an In₂CuPS₂(100) slab [I4̄m2] (d_slab = 4.0 Å) was studied in HSE06 hybrid DFT, where its calculated electronic band gap equals 1.89 eV.
Zn incorporated on the In sublattice in GaInPSb [R3m] (1 out of 7) was studied in DFT (PBE), where its substitution energy E_sub equals -0.32 eV.
A neutral Si vacancy (site 1 of 5) in Sn₄Ge₃Si₅ [Cm] (36-atom cell, μ_i = μ_i(pure element)) was studied in r2SCAN meta-GGA (remark: doubtful: it includes the strain energy of another functional's geometry), where its formation enthalpy equals 1.61 eV.
The (100) surface of Zn5SeTe4 [Imm2] (4.2 Å film) was studied in PBE+D3, where its calculated electronic band gap equals 2.86 eV.